DFT results

## SnAg2SbBi2 (Cm)
PET-MAD-S 1.6 (machine-learned potential) results
remark: doubtful: it relaxed to a cell whose proportions differ from the given one's by over 8%
shear modulus (Hill average): 6.50 GPa
Young's modulus (Hill average): 18.86 GPa
Poisson's ratio (Hill average): 0.450
longitudinal speed of sound in a polycrystal: 2.870 km/s
transverse speed of sound in a polycrystal: 0.862 km/s
elastic Debye temperature: 96.73 K